| crystal | symmetry | system | theory | remark | net spin on the atom (in its Voronoi cell) [electrons] |
|---|---|---|---|---|---|
| alpha-Al2O3 | R-3c | interstitial Ta, charge +2, spin 1/2, about Ci symmetry, nucleus: Al with 6 O at 1.80 to 2.01 Å, 2.9 Å from the atom with the most spin, mean of 2 alike | PBEsol on HSE06 geometries | this charge is never the stable one | 0.008 |
| 3C-SiC | F-43m | Cr on Si's site, 3C polytype, charge +1, spin 1/2, about D2d symmetry, nucleus: C with 4 Si at 1.88 to 1.89 Å, 3.62 Å from the atom with the most spin, mean of 8 alike | r2SCAN on HSE06 geometries | - | -0.001 |
| orthorhombic HfO2 | Pca2_1 | F(O)–Al(Hf) center, charge -1, spin 1/2, on the O site with 3 Hf at a mean 2.10 Å, about C1 symmetry, nucleus: F with 1 Al at 1.94 Å and 2 Hf at 2.40 to 2.47 Å, part of the defect, 2.47 Å from the atom with the most spin | r2SCAN on HSE06 geometries | this charge is never the stable one; the electron may be partly the host's own | 0.063 |
| zinc-blende Si0.5Ge0.5 | - | Zn(i) defect, an ordered alloy, charge +1, spin 1/2, about Td symmetry, nucleus: Ge with 4 Si at 2.40 to 2.41 Å, 4.9 Å from the atom with the most spin, mean of 4 alike | DD-PBE0 on HSE06 geometries | - | 0.038 |